We ran GGA-PBEsol on ZnMg₂O₃ (Pmmm, no. 47) (at 6 GPa) and found that its static permittivity is 12.2.